First-principles data

When MoAlCu4 (C2, #5) is calculated with r2SCAN (remark: doubtful: it includes the strain energy of another functional's geometry), the formation energy referenced to the R32 phases of MoAl5 and MoCu5 is -36.94 meV per atom.

When CsRb3Gd4Se8 (R-3m) is calculated with PBEsol, the second-order elastic constant C33 is 67.25 GPa, the second-order elastic constant C44 is 23.37 GPa, the highest Gamma-point phonon wavenumber of the calculated cell is 167.2 cm⁻¹, the maximum site-projected spin moment is 6.939 μB, the formation energy referenced to the R-3m phases of RbGdSe2 and CsGdSe2 is 3.823 meV per atom and the Poisson's ratio (Voigt–Reuss–Hill average) is 0.252.

When As substituting for Se (As_Se) (site 1 of 2) in MgCd7Se3Te5 (Cm, #8) (sublattice concentration 1/6) is calculated with GAM, the substitution energy E_sub is 1.93 eV.

When MnPtSe3S (Pm) is calculated with rev-vdW-DF2, the mean atomic volume is 19.9 Å³/atom.

We ran HSE06 on a LiSrP(11-20) slab (P-6m2, #187) (8.5 Å thin film) and found that its electron affinity is 2.15 eV.

We ran optB88-vdW on a (010) surface slab of VRh5 (thickness ~11 Å, Ir replacing the outermost Rh atoms) and found that its work function φ is 5.48 eV.

When a neutral Si vacancy in Ta2SiGe (Pmm2) (32-atom cell) is calculated with MS-PBEl, the average DOS within approximately ±0.4 eV of the Fermi level is 0.484 states/eV per atom.

When Eu2PBr (R-3m) is calculated with r2SCAN, the average DOS within approximately ±0.2 eV of the Fermi level is 1.911 states/eV per atom, the mean Fermi velocity ⟨vF⟩ is 0.505 10⁵ m/s, the spin polarization around the Fermi energy is 96.77 % and the maximum site-projected spin moment is 6.520 μB.

We ran HSE06 on a LaPt2SnP(110) slab (P4/nmm, #129) (4.5 Å thin film) (remark: doubtful: it includes the strain energy of another functional's geometry) and found that its γ_surf is 0.92 J/m2.

We ran MACE-MPA-0 (machine-learned potential) on KInSe (Cmcm, #63) and found that its formation enthalpy is -0.82 eV per atom.

When a neutral Pt antisite on the Sn site (Pt_Sn) in HfSnPtS6 (P3m1, #156) (36 atoms per supercell) is calculated with HSE06+D3(BJ), the calculated largest energy gap near the Fermi level is 1.529 eV and the calculated E_LUMO − E_HOMO is 1.529 eV.

We ran PBEsol on BaPd4SnP2 (P4/mmm, #123) and found that its average DOS within approximately ±0.4 eV of the Fermi level is 0.571 states/eV per atom.

When Rh4Ni2In2BC (I4/mmm) is calculated with TM, the mean atomic volume is 12.9 Å³/atom.

We ran HISS on an ilmenite-type ZnTiO3(10-11) slab (4.2 Å thin film) and found that its VBM depth below vacuum is 7.80 eV.

We ran PBEsol on a neutral H interstitial (H_i) in U2PdS4 (Fdd2, #43) (28 atoms per supercell) and found that its maximum host-atom displacement is 0.132 Å.

When a Cs2WBr6(111) slab (Fm-3m, #225) (12.2 Å thin film) is calculated with r2SCAN+rVV10, the work function φ is 4.16 eV.